| Formula | Space group | Case | Functional | Remark | Surface energy σ [J/m²] |
|---|---|---|---|---|---|
| Hf2InC | R3m | (11-20) surface, 8.2 Å film | r²SCAN+SOC | doubtful: it includes the strain energy of another functional's geometry | 2.28 |
| Ge1 Se1 (010) | No. 44 | slab thickness = 15.8 Å | r²SCAN | - | 0.19 |
| Al1 Ir2 W1 (110) | No. 123 | slab thickness = 8.0 Å | r²SCAN | - | 3.07 |
| MgCd2Hg2Se5 | I-4m2 | (100) surface, 6.5 Å film | HSE06 | doubtful: it includes the strain energy of another functional's geometry | 0.31 |
| W1 Zn3 Zr4 (110) | No. 123 | slab thickness = 7.1 Å | r²SCAN | - | 1.91 |
| Al2 Cu1 I1 Se3 (010) | No. 8 | slab thickness = 3.9 Å | PET-OMat-S+D3(BJ) (machine-learned potential) | - | 0.50 |
| Fe1 Ru2 Ta1 (110) | No. 225 | slab thickness = 8.6 Å | vdW-DF2 | - | 2.04 |
| RhBi2 | P21/c | (010) surface, 6.8 Å film | MACE-MPA-0 (machine-learned potential) | - | 0.58 |